Compound, Case, Theory, Remark, Result
"Pb-substituted GaAs (F-43m, 3.12% Pb occupancy on the Ga site, 6.9×10²⁰ cm⁻³)", "neutral dopants in a periodic supercell, undoped r2SCAN lattice parameters, without SOC", LAK on r2SCAN geometries, not checked against measurements; its carriers are neither clearly free nor bound, "calculated mean energy of the in-gap dopant band (majority spin, VBM = 0) 1.25 eV; calculated E_bottom(in-gap impurity band, majority spin) − EV 0.78 eV; calculated majority-spin in-gap impurity band maximum above the valence band edge 1.36 eV; occupancy of the majority-spin in-gap impurity band 96 %; fraction of the majority-spin in-gap impurity band localized on Pb 27 %; total projected weight on Pb's neighbors of the in-gap impurity states in the majority spin channel 46 %"
"hydroxylated rutile SnO2(110), with 4.7 terminal OH and 4.7 bridging OH per nm²", "surface O atom (bonded to H and Sn, and to Zn of the adsorbate; 0.1 Å above the adsorbate-free surface's top heavy atom) beside the adsorbed product of the step O-H* + ZnEt2 → O-ZnEt* + C2H6, coverage 0.78 per nm²", PBEsol ΔSCF on r2SCAN+rVV10 geometries, "its lab check passed, but had no case like this; the product may have lower forms", "O 1s binding energy (referenced to the vacuum level of the adsorbate-free surface, calibrated to one measured line) 537.49 eV; O 1s core-level shift with respect to the substrate line 1.54 eV"